Computed values

fluorinated monoclinic HfO2(-111) surface (18.3 F/nm²), F atom (bonded to Mo; F-Mo 1.81 Å) of intact adsorbed MoF6, coverage 0.76 per nm²; r²SCAN on r²SCAN+rVV10 geometries (remark: the surface is metastable, as it has a lower form; a bond of the surface opens); Bader charge of F (ground state): -0.51 e